First-principles data

crystal  system  method  remark  total energy relative to the ferroelectric orthorhombic (Pca2_1) film [meV per formula unit]
vacancy-compensated Ca-doped Pca2₁ HfO2, Ca on 6.25% of cation sites and vacancies on 3.12% of O sites  epitaxially strained to the (111) plane of the polar phase at 0% biaxial strain, in its own lowest-energy orientation, single Hf30Ca2O62 SQS  HSE06 on r2SCAN+rVV10 geometries  not checked against measurements  0.0
tetragonal (P42/nmc) HfO2 with Sc on 6.25% of the cation sites and compensating vacancies on 1.56% of the O sites  clamped to the polar phase's (111) plane at 0% biaxial strain, in its own lowest orientation, one quasi-random Hf30Sc2O63 cell  LDA  the same calculation in r2SCAN+rVV10 missed its lab check; the tetragonal cell is distorted, and is tetragonal only on average  39.5
Pca2₁ Hf0.5Zr0.5O2 with 12.5% Ti on the cation sites  epitaxially strained to the (111) plane of the polar phase at +2% biaxial strain, in its own lowest-energy orientation, single Hf14Zr14Ti4O64 SQS  r2SCAN+rVV10  not checked against measurements  0.0
tetragonal (P42/nmc) Hf0.5Zr0.5O2 with Sc on 12.5% of the cation sites and compensating vacancies on 3.12% of the O sites  clamped to the polar phase's (111) plane at +2% biaxial strain, in its own lowest orientation, one quasi-random Hf14Zr14Sc4O62 cell  PBEsol  the same calculation in r2SCAN+rVV10 missed its lab check; the polar phase is strongly distorted; the tetragonal cell is distorted, and is tetragonal only on average  -16.2
t-phase Hf0.5Zr0.5O2 (P42/nmc) with 3.12% Ba (cation-site basis) and 1.56% compensating O vacancies (O-site basis)  epitaxially strained to the (001) plane of the polar phase at -1% biaxial strain, in its own lowest-energy orientation, single Zr16Hf15BaO63 SQS  LDA  the same calculation in r2SCAN+rVV10 missed its lab check; the tetragonal cell is distorted, and is tetragonal only on average  38.0
Hf0.5Zr0.5O2 in the antipolar Pbca structure, dual-substituted on the cation sublattice with 6.25% Al and 6.25% Ta  epitaxially strained to the (001) plane of the polar phase at -2% biaxial strain, in its own lowest-energy orientation, single Hf14Zr14Al2Ta2O64 SQS  r2SCAN+rVV10  not checked against measurements  -12.9
Pca2₁ Hf0.5Zr0.5O2 with 6.25% Sn on the cation sites  epitaxially strained to the (001) plane of the polar phase at 0% biaxial strain, in its own lowest-energy orientation, single Hf15Zr15Sn2O64 SQS  r2SCAN+rVV10  not checked against measurements  0.0
antipolar Pbca phase of ZrO2 with Ga substituted on 6.25% of the cation sites and 1.56% of the O sites vacant for charge compensation  epitaxially strained to the (001) plane of the polar phase at -1% biaxial strain, in its own lowest-energy orientation, single Zr30Ga2O63 SQS  LDA  not checked against measurements  -1.4
vacancy-compensated Gd-doped Pca2₁ HfO2, Gd on 6.25% of cation sites and vacancies on 1.56% of O sites  epitaxially strained to the (001) plane of the polar phase at 0% biaxial strain, in its own lowest-energy orientation, single Hf30Gd2O63 SQS  PBEsol  not checked against measurements  0.0
ZrO2 with the monoclinic P21/c structure and 6.25% cationic substitution by Sn  epitaxially strained to the (111) plane of the polar phase at 0% biaxial strain, in its own lowest-energy orientation, single Zr30Sn2O64 SQS  r2SCAN+rVV10  not checked against measurements; the monoclinic phase is strongly distorted  31.1
ZrO2 with the monoclinic P21/c structure, N incorporated on 3.12% of anion sites, O-site vacancies (1.56%) providing charge compensation  constrained to polar-phase (001) (ε_biaxial = 0%), own most stable orientation, Zr32O61N2 per cell  r2SCAN  not checked against measurements  -48.7
antipolar Pbca phase of ZrO2 with Zn substituted on 3.12% of the cation sites and 1.56% of the O sites vacant for charge compensation  epitaxially strained to the (111) plane of the polar phase at +2% biaxial strain, in its own lowest-energy orientation, single Zr31ZnO63 SQS  r2SCAN  not checked against measurements  10.4